crystal & symmetry & system & measured & method & remark & heat of formation [eV/atom] \\
\hline
ordered Sn₀.₅Ge₀.₅O₂ & Cmmm & - & - & DFT (PBEsol) & - & -1.7 \\
Mg₃Pr & Fm3̄m & - & formation enthalpy -46.7 kJ/mol, or -0.121 eV/atom & MACE-MPA-0 (machine-learned potential) & not the ground state & -0.1 \\
ZrTi2TaSi8 & Pmm2 & - & - & DFT (LDA) & doubtful: it includes the strain energy of another functional's geometry & -0.6 \\
HfSiC₂ & R3m & - & - & PET-MAD-S 1.6 (machine-learned potential) & - & -0.1 \\
Hf₃TeSe₂S₃ & - & 2D slab & - & DFT (PBE) & doubtful: it includes the strain energy of another functional's geometry & -1.4 \\
TaWC₂ & C2/m & - & - & DFT (PBEsol) & - & -0.3 \\
HfWSn₂Si₄O₁₆ & P4̄m2 & - & - & DFT (PBEsol) & - & -2.4 \\
Si3GeO8 & P3 & - & - & DFT (PBE) & - & -2.5 \\
Al₃GaSb₂Bi₂ & C2 & - & - & PET-OMat-S+D3(BJ) (machine-learned potential) & - & 0.1 \\
ordered W₀.₇₅Mo₀.₂₅ & Cmmm & - & - & DFT (LDA) & - & 0.0 \\
In₅Al₃P₇As & Cm & - & - & DFT (PBEsol) & - & -0.3 \\
HfTaSi & Fmmm & - & - & WC & doubtful: it includes the strain energy of another functional's geometry & -0.7 \\
ordered Hg₀.₂Zn₀.₈Te & R3m & - & - & MACE-MPA-0+D3(BJ) (machine-learned potential) & - & -0.3 \\
SbBr₃ (antimony tribromide) & C2/m & - & SbBr3 (orthorhombic): formation enthalpy -259.4 kJ/mol (298 K) & SCAN & doubtful: it includes the strain energy of another functional's geometry & -0.8 \\
Zr₂TaNb₂N₅ & Imm2 & - & - & DFT (LDA) & doubtful: it includes the strain energy of another functional's geometry & -1.9 \\
Mg3CdO4 & Pm-3m & - & - & DFT (PBE) & - & -2.2 \\
HfSi₂GeO₈ & P1̄ & - & - & DFT (PBEsol) & - & -2.6 \\
SnGeS₂Se₂ & - & 2D slab & - & DFT (PBEsol) & doubtful: it includes the strain energy of another functional's geometry & -0.3 \\
C54 TiGe2 & Fddd & - & - & revPBE & doubtful: it includes the strain energy of another functional's geometry & -0.4 \\
TiNiSi₂ & Pmmn & - & - & RPBE & - & -0.5 \\
ZrPtS2Te2 & Pm & sheet, 1 layer & - & DFT (LDA) & doubtful: it includes the strain energy of another functional's geometry & -0.7 \\
HfGe2SiO8 & Cmmm & - & - & MACE-MPA-0 (machine-learned potential) & - & -2.4 \\
Cd₃WN₄ & Pmn2₁ & - & - & DFT (PBE) & doubtful: it includes the strain energy of another functional's geometry & 0.0 \\
Cs₂CdClF₃ & Immm & - & - & PBE+D3(BJ) & - & -2.5 \\